Computed values

InGaZnO₄ in the R3m structure with 11.1% Si occupancy of the Zn positions (dopant density 1.4×10²¹ cm⁻³), layered Ga/Zn ordering, periodically repeated neutral impurities, r2SCAN lattice of the pure host crystal, spin-orbit coupling not included
functional: r²SCAN
remark: not checked against measurements
shift of the valence band edge on doping (aligned at the host's cores): -0.147 eV
spectral weight kept by the valence band edge: 63 %
share of the valence band edge on Si: 0.1 %
shift of the conduction band edge on doping (aligned at the host's cores): -0.125 eV
spectral weight kept by the conduction band edge: 98 %
share of the conduction band edge on Si: 0.7 %

gas-phase reaction [GaH2(NEt2)]2 → 2 GaH2(NEt2)
functional: a collision-limit estimate on CCSD(T)//PBE0-D3(BJ)
remark: not checked against measurements
log10 of an upper bound on the high-pressure rate constant in s⁻¹ (200 °C): -1.0
log10 of an upper bound on the high-pressure rate constant in s⁻¹ (300 °C): 2.7
log10 of an upper bound on the high-pressure rate constant in s⁻¹ (400 °C): 5.4